[GGA-PBE] ZnCdTe2 (P3m1), 1/1 superlattice: density ρ = 5.475 g cm⁻³, mean nearest-neighbor separation = 2.729 Å, lattice parameter a = 4.510 Å, unit-cell parameter c = 7.457 Å, mean bond length at the Zn site for 4-fold coordination = 2.719 Å, mean bond length at the Cd site for 4-fold coordination = 2.832 Å